DFT results

PBEsol predicts that a neutral N vacancy (site 5 of 6) in InGa5N6 in P3m1 (36-atom cell, from the pure elements) (remark: doubtful: it includes the strain energy of another functional's geometry) has an E_form of 3.24 eV. LDA predicts that a neutral nitrogen interstitial defect (N_i) in fcc metallic silver (27-atom cell, from the pure elements) (remark: doubtful: it includes the strain energy of another functional's geometry) has an E_form of 2.69 eV. PET-OMat-S (machine-learned potential) gives neutral antisite tellurium on the sulfur sublattice (Te_S) in S1 Te1 Zn2 in P3m1, trigonal (36-atom cell, from the pure elements) an E_form of 0.46 eV. RPBE predicts that a neutral antimony-site vacancy (V_Sb) in As1 In2 Sb1 in P-4m2, tetragonal (32-atom cell, from the pure elements) (remark: doubtful: it includes the strain energy of another functional's geometry) has an E_form of 1.85 eV. PET-MAD-S 1.6+D3(BJ) (machine-learned potential) predicts that a neutral indium-site vacancy (V_In) in Al1 Cu2 In1 Se4 in I-4, tetragonal (32-atom cell, from the pure elements) has an E_form of 2.61 eV. PBEsol gives a neutral niobium-site vacancy (V_Nb) in N3 Nb1 Ta2 in P-6, hexagonal (36-atom cell, from the pure elements) an E_form of 4.31 eV. r²SCAN+D3(BJ)-ATM gives a neutral chlorine-site vacancy (V_Cl) (site 1 of 3) in protactinium(V) chloride in C2/c, monoclinic (36-atom cell, Pa-rich) (remark: doubtful: it includes the strain energy of another functional's geometry) an E_form of -0.08 eV. r²SCAN gives a neutral oxygen-site vacancy (V_O) (4-fold site) in Al3 In1 O6 in R3, rhombohedral (40-atom cell, from the pure elements) an E_form of 5.23 eV. r²SCAN predicts that neutral antisite germanium on the silicon sublattice (Ge_Si) in Ge2 N4 Si1 in I-42d, tetragonal (28-atom cell, from the pure elements) has an E_form of 2.65 eV. PET-OMat-S+D3(BJ) (machine-learned potential) gives a neutral magnesium-site vacancy (V_Mg) (site 2 of 2) in Cd1 Mg2 O4 Zn1 in Cm, monoclinic (32-atom cell, from the pure elements) an E_form of 8.11 eV. PBEsol predicts that a neutral magnesium-site vacancy (V_Mg) (site 2 of 4) in Ge1 Mg4 N8 Si2 Sn1 in P1, triclinic (32-atom cell, from the pure elements) has an E_form of 6.72 eV. r²SCAN predicts that a neutral N interstitial in LuThAl6 in P-6m2 (24-atom cell, from the pure elements) has an E_form of -0.87 eV. rev-vdW-DF2 gives neutral antisite selenium on the tungsten sublattice (Se_W) in Mo1 Se2 Te2 W1 in P-6m2, hexagonal (24-atom cell, from the pure elements) an E_form of 3.78 eV. PET-MAD-S 1.6 (machine-learned potential) predicts that a neutral La vacancy (next to 6 Sb) in La4BiSb3 in Pm-3m (32-atom cell, from the pure elements) has an E_form of 5.41 eV. MACE-MPA-0 (machine-learned potential) gives neutral antisite platinum on the silicon sublattice (Pt_Si) (4-fold site) in Pt2 Si3 in P6_3/mmc, hexagonal (30-atom cell, Si-rich) an E_form of 1.71 eV. LDA predicts that a neutral hafnium-site vacancy (V_Hf) in Ge1 Hf2 in I4/mcm, tetragonal (24-atom cell, Ge-rich) (remark: doubtful: it includes the strain energy of another functional's geometry) has an E_form of 3.46 eV. r²SCAN predicts that a neutral Zn vacancy in Mg3ZnO4 in Pm-3m (32-atom cell, from the pure elements) has an E_form of 4.32 eV. PBE predicts that a neutral oxygen-site vacancy (V_O) in K2 Nb1 O6 Ta1 in Fm-3m, cubic (30-atom cell, from the pure elements) has an E_form of 5.04 eV. r²SCAN predicts that neutral antisite silicon on the platinum sublattice (Si_Pt) (site 3 of 3) in Ir1 Pt3 Si4 in Pm, monoclinic (32-atom cell, from the pure elements) has an E_form of 3.36 eV. SevenNet-l3i5 (machine-learned potential) gives a neutral silicon-site vacancy (V_Si) in Mg1 O4 Si1 Zn1 in I2_12_12_1, orthorhombic (28-atom cell, from the pure elements) an E_form of 14.22 eV. r²SCAN gives a neutral Zr vacancy (site 1 of 2) in Zr3TaC4 in R-3m (32-atom cell, from the pure elements) an E_form of 8.12 eV. PBEsol gives a neutral copper interstitial defect (Cu_i) in O8 Si1 Sn1 Zn4 in I-4, tetragonal (28-atom cell, from the pure elements) an E_form of 2.49 eV. PBE predicts that a neutral Si vacancy (next to 4 Si) in SnSi3 in P-4m2 (32-atom cell, Si-rich) (remark: doubtful) has an E_form of 3.19 eV. PBE predicts that a neutral tungsten interstitial (W_i) in B1 C1 W1 Zr1 in R3m, rhombohedral (28-atom cell, from the pure elements) (remark: doubtful) has an E_form of 7.69 eV. PBE+D3(BJ) predicts that neutral antisite silicon on the zinc sublattice (Si_Zn) in zinc metasilicate in R32, rhombohedral (40-atom cell, from the pure elements) (remark: doubtful: it includes the strain energy of another functional's geometry) has an E_form of 1.73 eV. MACE-MPA-0+D3(BJ) (machine-learned potential) gives a neutral selenium-site vacancy (V_Se) (site 1 of 6) in Hf3 Se6 Te2 Zr1 in Pm, monoclinic (24-atom cell, from the pure elements) an E_form of 3.44 eV. PBE gives a neutral hafnium-site vacancy (V_Hf) (site 2 of 2) in C4 Hf3 Nb1 in R-3m, rhombohedral (32-atom cell, from the pure elements) an E_form of 8.76 eV. rVV10 gives a neutral O interstitial in NbMoS4 in P-6m2 (under +3% of biaxial strain in the (0001) plane, 24-atom cell, from the pure elements) an E_form of -0.43 eV. PBE predicts that neutral antisite molybdenum on the sulfur sublattice (Mo_S) (site 1 of 3) in Mo1 S3 Se1 Ta1 in P3m1, trigonal (24-atom cell, from the pure elements) (remark: doubtful: it includes the strain energy of another functional's geometry) has an E_form of 4.14 eV. PBE predicts that a neutral Cu-on-Al antisite in Cu3Al in P4/mmm (32-atom cell, Al-rich) has an E_form of 0.95 eV. PBEsol predicts that a neutral bismuth-site vacancy (V_Bi) (next to 6 Ba and 3 Na) in Ba1 Bi1 Na1 in P31m, trigonal (27-atom cell, from the pure elements) (remark: doubtful) has an E_form of 3.15 eV. r²SCAN predicts that a neutral indium-site vacancy (V_In) (site 1 of 2) in Ga1 In2 O6 Y1 in R3, rhombohedral (40-atom cell, from the pure elements) (remark: doubtful: it includes the strain energy of another functional's geometry) has an E_form of 9.10 eV.